Calculated properties

Compound, Space group, System, Method, Remark, Result
NH2NH adsorbed on Rh(111) precovered with 1.3 hfac per nm², -, "1.57 nm² cell, hfac: hexafluoroacetylacetonate", rev-vdW-DF2, -, "shortest N-Rh distance (adsorbate N, surface Rh) 2.09 Å; intramolecular N–H bond length of the adsorbed species 1.03 Å; r(N–N) within the adsorbate 1.44 Å"
niobium monophosphide, "I41md, no. 109", "freestanding (100) thin film (t = 1.84 nm), 11 atomic layers, 300 K, current along [001]", PBEsol on rescaled r2SCAN geometries, not checked against measurements; functionals differ widely on its moments; very sensitive to the Fermi level, "ballistic conductance divided by width (Gb/W) 1.45 G₀/nm; ballistic electrical conductance divided by cross-section area 0.0615 ×10¹⁵ S/m²; per-area ballistic conductance ratio (G/A)/(G/A)_bulk 2.29; relative conductivity σ/σ_bulk (constant-τ approximation, same τ for both) 1.06"
amorphous In-Ga oxide (In:Ga = 1:2), -, "O atom (bonded to 2 In and 1 Ga at 1.85 to 2.18 Å), defect-free, quenched sample 7", HSE06 on r2SCAN geometries, such values missed their lab check; a learned potential made the glass, ¹⁷O NMR quadrupolar coupling parameter C_Q -2.90 MHz
"Ru(0001), with a quarter layer of O in hcp hollows (2×2)", -, "C atom (in C6H5S; bonded to H and 2 C, and to O of the surface) of reacted PhSH (split into C6H5S (on O and Ru) and H (on Ru)), coverage 0.99 per nm²", r2SCAN ΔSCF on r2SCAN+rVV10 geometries, not checked against measurements; other products may be lower, "core-level C 1s binding-energy shift (relative to C bonded to H and 2 C in gaseous PhSH, C-C 1.39 to 1.40 Å, after adding the adsorbate-free surface's work function) 0.56 eV; initial-state part of the C 1s shift (relative to C bonded to H and 2 C in gaseous PhSH, C-C 1.39 to 1.40 Å, after adding the adsorbate-free surface's work function) 2.50 eV; final-state (screening) part of the C 1s shift (relative to C bonded to H and 2 C in gaseous PhSH, C-C 1.39 to 1.40 Å, after adding the adsorbate-free surface's work function) -1.94 eV"
carbon, "Fd-3m, no. 227", "Co substituting for C at the 30° Shockley partial, Burgers vector 1/6⟨112⟩, line along ⟨110⟩, glide plane (111), core structure: glide set, with its core atoms paired along the line, one defect per 10.1 Å of line", HSE06 on r2SCAN geometries, not checked against measurements, "most stable charge state at the dislocation core with the Fermi level at mid-gap -1 e; lowest-formation-energy charge state in the bulk crystal, EF at midgap 0.00 e; ε(+1/0) − E_VBM,bulk at the core 0.84 eV; ε(0/-1) − E_VBM,bulk at the core 2.50 eV; ε(-1/-2) − E_VBM,bulk at the core 4.81 eV; Fermi level above the bulk VBM at which the defect in the bulk changes between charge states +1 and 0 1.86 eV"
corundum (aluminium oxide), -, "C atom occupying an Al lattice site (C_Al), net spin 0 μB at charge +1 and 1 μB at charge 0", DD-r2SCAN, such values missed their lab check, "vertical emission energy for radiative capture of an electron by the defect in charge state +1 2.46 eV; vertical optical ionization energy, electron to the conduction band, initial charge state 0 6.81 eV; Eem for hole capture at q = 0 (vertical, if radiative) 3.34 eV; vertical optical ionization energy, hole to the valence band, initial charge state +1 7.69 eV"
one rhenium atom on free-standing monolayer 1H-MoTe2 with oxygen in place of one tellurium of the upper face, -, where it lands from above, r2SCAN+rVV10, -, atoms-in-molecules (AIM) charge on Re 0.29 e; Hirshfeld moment on Re 0.28 μ_B; total spin magnetic moment 1 μ_B; shortest Re–O interatomic distance 2.15 Å; shortest Re–Mo interatomic distance 2.54 Å; shortest Re–Te interatomic distance 2.66 Å
amorphous In-Zn oxide (In:Zn = 2:1), -, "O atom (neighbours Zn at 1.93 Å (which has 4 O), Zn at 2.07 Å (3 O), In at 2.16 Å (6 O), In at 2.41 Å (6 O); 3.54 Å from the defect) at an O vacancy (charge 0; the missing O was bonded to 1 In and 2 Zn; nearest metals Zn at 1.7 Å, In at 1.8 Å, Zn at 2.4 Å, In at 3.5 Å and In at 3.5 Å)", r2SCAN with half a core hole, such values missed their lab check; a learned potential made the glass; includes a lasting rearrangement of the glass, O K-edge absorption onset shift relative to the same atom without the defect 0.54 eV; O K-edge absorption centroid shift relative to the same atom without the defect 0.00 eV
pristine NiAl(110), -, "ordered monolayer of the amine C18H39N (R-NH2 → RNH2*, R = octadecyl), 4.33 molecules per nm², 1 per cell", BEEF-vdW on rev-vdW-DF2 geometries, not checked against measurements, energy change per molecule on reaction of the gas with the uncoated surface (negative if energy is released) -1.69 eV; work function of the surface without the monolayer 4.93 eV
amorphous indium gallium zinc oxide with an atomic ratio of In:Ga:Zn = 1:2:1, -, "O atom (bonded to 1 In and 2 Ga; to 3 Ga without the defect; 1.67 Å from the defect) at interstitial H (charge -1; as a hydroxyl; nearest metals In at 2.6 Å, In at 2.6 Å, Ga at 2.7 Å, Ga at 2.8 Å and Ga at 3.0 Å)", r²SCAN, "such values missed their lab check; a learned potential made the glass; metals trap two of the electrons, and in HSE06 such forms are almost never as stable as charge +1; includes a lasting rearrangement of the glass", ¹⁷O NMR quadrupolar coupling parameter C_Q -2.72 MHz; asymmetry parameter of the nuclear quadrupole interaction 0.67
amorphous Ga-Zn-O with Ga:Zn = 1:5, -, "O atom (of a hydroxyl; neighbours Zn at 2.00 Å (which has 4 O), Zn at 2.11 Å (4 O), Zn at 2.14 Å (4 O); H at 0.972 Å; 0.97 Å from the defect) at interstitial H (charge +1; as a hydroxyl; nearest metals Zn at 2.4 Å, Zn at 2.5 Å, Zn at 2.5 Å, Zn at 2.6 Å and Zn at 2.6 Å), 1 eV broadening, energy scale calibrated to ZnO's measured peak", r2SCAN with half a core hole, such values missed their lab check; a learned potential made the glass, "photon energy at which the O K-edge absorption cross section first reaches 0.25 Mb 533.93 eV; E_centroid (O K-edge XAS, 528–548 eV) 540.00 eV; energy position of peak 1 of 2 in the O K-edge X-ray absorption near-edge structure 536.7 eV; energy of the 2nd of 2 maxima in the oxygen K-edge X-ray absorption spectrum 539.1 eV"
cubic scandium(III) oxide, -, "Rh atom occupying a Sc lattice site (Rh_Sc), on the 8a site with 6 O neighbours at a mean 2.12 Å", DD-RSH-CAM, less sure for a partly filled d or f shell; the host's gap may be too wide, ε(+/2+) − Ev 1.24 eV; Ec − ε(+/2+) 6.04 eV; ε(0/+) − Ev 2.25 eV; Ec − ε(0/+) 5.02 eV; ε(-/0) − Ev 4.71 eV; Ec − ε(-/0) 2.57 eV
amorphous Ga-Zn-O with Ga:Zn = 1:2, -, "O atom (bonded to 1 Ga and 2 Zn; 3.77 Å from the defect) at an O vacancy holding one H (charge -1; as H on metal; the missing O was bonded to 4 Zn; nearest metals Zn at 1.8 Å, Zn at 1.8 Å, Zn at 2.0 Å, Zn at 2.2 Å and Ga at 3.1 Å)", r²SCAN, "such values missed their lab check; a learned potential made the glass; it may ionize in a larger cell; metals trap two of the electrons, and in HSE06 such forms are almost never as stable as charge +1", ¹⁷O NMR quadrupolar coupling parameter C_Q 5.01 MHz; asymmetry parameter of the nuclear quadrupole interaction 0.85
"dissociation of adsorbed cyclo[C(CH2CH3)(SiI2)CHCHCHCH] into adsorbed EtCp and adsorbed SiI2 on Ni/Si-terminated NiSi(010), with axes b < a < c", -, -, rev-vdW-DF2, not checked against measurements, reaction energy with each species adsorbed separately -0.44 eV
the gas-phase dissociation TaF4(NH2) → TaF3(NH2) + F, -, -, CCSD(T)//ωB97X-D3(BJ), not checked against measurements, energy required to break the bond at T = 0 K 6.29 eV
the reaction SiH2I* → SiHI* + H* on Si/Ti-terminated Ti5Si3(0001), -, -, optB88-vdW//rev-vdW-DF2, the same calculation in rev-vdW-DF2 missed its lab check; the program warned about an electronic state, Ea from the adsorbed reactant 0.37 eV